formula & case & theory & remark & ΔE$_{rxn}$ (electronic) [eV] & reaction Gibbs energy at 200 °C with all gaseous species at partial pressures of 1 bar [eV] & reaction Gibbs energy at 300 °C with all gaseous species at partial pressures of 1 bar [eV] & reaction Gibbs energy at 400 °C with all gaseous species at partial pressures of 1 bar [eV] \\
\hline
reaction Cu(P(CH3)3)(acac)(g) + [AlI3]2(g) + 2 H2(g) → CuAl(s) + Al(acac)I2(g) + P(CH3)3(g) + 4 HI(g) & acac: acetylacetonate & optB88-vdW//rev-vdW-DF2 & this method missed its lab check, putting depositions too far uphill & 2.02 & 0.54 & 0.27 & 0.01 \\
reaction Mo(CH2CHCH2)Cp(CO)2(g) + 21/2 O2(g) → Mo(s) + 8 CO2(g) + 2 CO(g) + 5 H2O(g) & - & optB88-vdW//rev-vdW-DF2 & this method missed its lab check, putting depositions too far uphill & -42.07 & -44.07 & -44.52 & -44.98 \\
reaction Ti(N(CH3)2)3Cp(g) + NH3(g) → TiN(s) + CpH(g) + HN(CH3)2(g) + 2 CH3NCH2(g) + 3/2 H2(g) & - & rev-vdW-DF2 & this method missed its lab check, putting depositions too far uphill & 1.77 & -1.17 & -1.67 & -2.17 \\
reaction Rh(C2H4)2(acac)(g) + 43/6 O3(g) → Rh(s) + 7 CO2(g) + 2 CO(g) + 15/2 H2O(g) & acac: acetylacetonate & rev-vdW-DF2 & this method missed its lab check, putting depositions too far uphill & -52.25 & -57.79 & -58.97 & -60.13 \\
reaction 2 Cu(hfac)(vtms)(g) → Cu(s) + Cu(hfac)2(g) + 2 vtms(g) & hfac: hexafluoroacetylacetonate, vtms: vinyltrimethylsilane, SiC5H12 & r²SCAN+rVV10//rev-vdW-DF2 & this method missed its lab check, putting depositions too far uphill & 0.80 & -0.10 & -0.27 & -0.44 \\
the reaction WH2Cp2(g) + 10 O2(g) → W(s) + 10 CO2(g) + 6 H2(g) & - & optB88-vdW//rev-vdW-DF2 & this method missed its lab check, putting depositions too far uphill & -41.13 & -44.38 & -44.94 & -45.51 \\
reaction 2 Ni(acac)2(g) + 7/2 [AlCl3]2(g) + 13/2 H2(g) → Ni2Al3(s) + 4 Al(acac)Cl2(g) + 13 HCl(g) & acac: acetylacetonate & RPBE//rev-vdW-DF2 & this method missed its lab check, putting depositions too far uphill & 3.70 & 0.02 & -0.73 & -1.46 \\
reaction 5 Ti(CH3)Cl3(g) + 21/2 SiH3CH3(g) → Ti5Si3(s) + 15/2 SiH2Cl2(g) + 1/2 H2(g) + 31/2 CH4(g) & - & RPBE//rev-vdW-DF2 & this method missed its lab check, putting depositions too far uphill & -6.01 & -8.32 & -8.99 & -9.63 \\
reaction Pt(CH3)3Cp(g) + 73/8 O2(g) → Pt(s) + 8 CO2(g) + 19/4 H2(g) + 9/4 H2O(g) & - & RPBE//rev-vdW-DF2 & this method missed its lab check, putting depositions too far uphill & -37.02 & -39.97 & -40.47 & -40.98 \\
reaction 5 W(s) + W(CH3)6(g) → 6 WC(s) + 9 H2(g) & - & optB88-vdW//rev-vdW-DF2 & this method missed its lab check, putting depositions too far uphill & -3.48 & -9.20 & -10.04 & -10.88 \\
reaction Ir(hfac)(CO)2(g) + 15/2 N2O(g) → Ir(s) + 5/2 CF2O(g) + 9/2 CO2(g) + 15/2 N2(g) + HF(g) & hfac: hexafluoroacetylacetonate & r²SCAN+rVV10//rev-vdW-DF2 & this method missed its lab check, putting depositions too far uphill & -19.29 & -24.79 & -25.84 & -26.90 \\
HfI$_4$(g) + 2 Si$_2$H$_6$(g) → HfSi$_2$(s) + 2 SiI$_2$(g) + 6 H$_2$(g) & - & r²SCAN+rVV10//rev-vdW-DF2 & this method missed its lab check, putting depositions too far uphill & 3.30 & 0.32 & -0.23 & -0.79 \\
the reaction Ni(CO)4(g) + 4 O3(g) → Ni(s) + 4 CO2(g) + 4 O2(g) & - & rev-vdW-DF2 & this method missed its lab check, putting depositions too far uphill & -15.18 & -16.68 & -17.02 & -17.35 \\
reaction Ru(acac)3(g) + 11/6 Al(CH3)3(g) → Ru(s) + 11/6 Al(acac)(CH3)2(g) + 2/3 CH3CHO(g) + 11/4 C2H4(g) + 5/6 CO2(g) & acac: acetylacetonate & optB88-vdW//rev-vdW-DF2 & this method missed its lab check, putting depositions too far uphill & -2.27 & -4.67 & -5.14 & -5.59 \\
reaction 3 ZrI$_4$(g) + 2 SiCl$_4$(g) + 6 H$_2$(g) -> ZrSi$_2$(s) + 2 ZrCl$_4$(g) + 12 HI(g), per formula unit of ZrSi$_2$ & - & RPBE//rev-vdW-DF2 & this method missed its lab check, putting depositions too far uphill & 7.80 & 5.14 & 4.66 & 4.18 \\
reaction 2 Ni(iPr-dad)2(g) + 3/2 SiHCl3(g) → Ni2Si(s) + 2 iPr-dad(g) + 1/2 SiCl4(g) + 2 CH3CHCH2(g) + 2 CH2CCH2(g) + 4 HCN(g) + 7/2 H2(g) + 5/2 HCl(g) & iPr-dad: 1,4-diisopropyl-1,4-diazabutadiene & rev-vdW-DF2 & this method missed its lab check, putting depositions too far uphill & 13.23 & 1.51 & -0.59 & -2.68 \\
reaction 3 RhCl(PF3)2(g) + 11/4 Si2H6(g) → Rh3Si4(s) + 6 PF3(g) + 3/2 SiCl2(g) + 33/4 H2(g) & - & RPBE//rev-vdW-DF2 & this method missed its lab check, putting depositions too far uphill & -5.02 & -11.39 & -12.56 & -13.73 \\
reaction MoF6(g) + 2 NH3(g) → MoN(s) + 1/2 N2(g) + 6 HF(g) & - & r²SCAN+rVV10//rev-vdW-DF2 & this method missed its lab check, putting depositions too far uphill & 2.36 & -0.12 & -0.59 & -1.05 \\
reaction Cu(P(CH3)3)(acac)(g) + 3 Al(C2H5)3(g) → CuAl2(s) + Al(C2H5)2(acac)(g) + P(CH3)3(g) + 7/2 C2H4(g) + 7/2 C2H6(g) & acac: acetylacetonate & rev-vdW-DF2 & this method missed its lab check, putting depositions too far uphill & -2.40 & -5.33 & -5.90 & -6.45 \\
reaction 5 Ni2Al3(s) + Ni(iPr-dad)2(g) → 11 NiAl(s) + 4 AlN(s) + 8 C(s) + 8 CH4(g) & iPr-dad: 1,4-diisopropyl-1,4-diazabutadiene & r²SCAN+rVV10//rev-vdW-DF2 & this method missed its lab check, putting depositions too far uphill & -17.01 & -22.01 & -22.91 & -23.77 \\
reaction Ti(C6H6)2(g) + 2 SiH3N(CH3)2(g) → TiSi2(s) + C6H6(g) + 2 CH3NCH2(g) + 3 C2H2(g) + 4 H2(g) & - & optB88-vdW//rev-vdW-DF2 & this method missed its lab check, putting depositions too far uphill & 8.30 & 2.91 & 1.94 & 0.96 \\
reaction Ti(C6H6)2(g) → TiC(s) + 8 C(s) + 3 CH4(g) & - & RPBE//rev-vdW-DF2 & this method missed its lab check, putting depositions too far uphill & -4.52 & -5.66 & -5.88 & -6.07 \\
reaction Ni(iPr-amd)2(g) + 4 AlH3(N(CH3)3)(g) → NiAl3(s) + AlH2(iPr-amd)(g) + 4 N(CH3)3(g) + 2 CH3CHCH2(g) + CH3CN(g) + 9/2 H2(g) + NH3(g) & iPr-amd: N,N'-diisopropylacetamidinate & RPBE//rev-vdW-DF2 & this method missed its lab check, putting depositions too far uphill & -3.44 & -9.69 & -10.89 & -12.10 \\
reaction CoH(PF$_3$)$_4$(g) + 4 N$_2$O(g) → Co(cr) + 4 POF$_3$(g) + 1/2 H$_2$(g) + 4 N$_2$(g) & - & r²SCAN+rVV10//rev-vdW-DF2 & this method missed its lab check, putting depositions too far uphill & -11.32 & -13.90 & -14.38 & -14.86 \\